First-principles data

[HSE06] monoclinic Cr3CoTe8 [C2/m, no. 12], sheet, 1 monolayer: vacuum work function = 5.7 eV
[r²SCAN] orthorhombic LaSc2Ga4(100) slab [Immm, no. 71], film thickness 8.1 Å: vacuum work function = 3.7 eV
[MS1] TiGe, (001) film, thickness ≈ 9 Å, Hf substituted for the outermost Ti: vacuum work function = 3.6 eV
[r²SCAN+SOC] tetragonal SrRhGe3(100) slab [I4mm, no. 107], film thickness 6.6 Å: vacuum work function = 3.8 eV